crystal & symmetry & case & functional & remark & result \\
\hline
TiRe & #221 & - & AM05 & - & DOS near E$_{F}$ (about ±0.2 eV) 0.741 states/eV per atom; mean Fermi speed 6.314 10⁵ m/s \\
RbCdYBr$_{6}$ & #149 & - & r2SCAN0 & - & volume 37.9 Å³ per atom \\
AsOF & P21 & - & r2SCAN+D3(BJ) & without LO-TO splitting & highest optical phonon frequency at Γ 802 cm^-1 \\
CdCuOS & #129 & - & r2SCAN+SOC & - & DOS near E$_{F}$ (about ±0.2 eV) 0.244 states/eV per atom \\
Zr3MnO & Pm-3m & -1% uniaxial strain along [110] & DFT (r2SCAN) & without LO-TO splitting & highest optical phonon frequency at Γ 524 cm^-1 \\
CsKSe & #129 & - & PET-OMAD-S (machine-learned potential) & - & compression modulus 15 GPa \\
LaMnSi & #129 & - & SevenNet-0 (machine-learned potential) & - & lowest optical-branch frequency at the BZ center (negative for an imaginary mode) 58.50 cm^-1 \\
SrGaB2O6 & R-3 & +1% biaxial strain in the (0001) plane & optB88-vdW & - & DOS near E$_{F}$ (about ±0.2 eV) 0.757 states/eV per atom \\